CsSmZnTe3 (Cmcm) / r²SCAN+rVV10 / formation enthalpy: -1.31 eV atom⁻¹
CdAg2SiSeS3 (Cm) / HSE / formation energy E_f of the most favorable swap defect between two different elements: 0.23 eV
Eu2Y (I4/mmm) / r²SCAN+rVV10 / magnetic moment: 0.00 Bohr magnetons per atom
Zr5U3N8 (R-3m), neutral nitrogen monovacancy (V_N), N-rich / r²SCAN / E_f: 4.16 eV